trigonal Te (10-10) covered by hexagonal TiSe (10-10)
functional: r2SCAN+rVV10 with HSE06 band edges
remark: this method failed a lab check: a barrier's change between two metals on one substrate
n-type barrier height: 0.34 eV
p-type barrier height: 0.07 eV

a-Sc0.9Ta0.1O1.6 gate dielectric on InGaAs2
functional: r2SCAN with hybrid band edges
remark: a learned potential made the glass; this method failed its lab check
ΔEc (Sc0.9Ta0.1O1.6 relative to InGaAs2): 2.668 eV
ΔEv (InGaAs2 relative to Sc0.9Ta0.1O1.6): 2.565 eV

rhombohedral LaAlO3 (0001) covered by monoclinic MoO2 (10-1)
functional: r2SCAN+rVV10 with HSE06 band edges
remark: this method failed a lab check: a barrier's change between two metals on one substrate
n-type barrier height: 2.45 eV
p-type barrier height: 2.80 eV

AlGaN2 (0001) covered by NbZn3
functional: r2SCAN with HSE06 band edges
remark: this method failed its lab check
n-type barrier height: 2.06 eV
p-type barrier height: 2.13 eV

CuAl on ZnO(0001)
functional: r2SCAN with HSE06 band edges
remark: this method failed its lab check
n-type barrier height: -0.86 eV
p-type barrier height: 3.36 eV

orthorhombic LaYO3 (001) covered by fcc Co (110)
functional: r2SCAN+rVV10 with HSE06 band edges
remark: this method failed a lab check: a barrier's change between two metals on one substrate
n-type barrier height: 2.77 eV
p-type barrier height: 3.59 eV

Sm on AlGaN2(0001)
functional: r2SCAN with HSE06 band edges
remark: this method failed its lab check; 4f levels left out
n-type barrier height: 0.31 eV
p-type barrier height: 3.88 eV

ZrNi on β-Ga2O3(001)
functional: r2SCAN with HSE06 band edges
remark: this method failed its lab check
n-type barrier height: -0.11 eV
p-type barrier height: 4.30 eV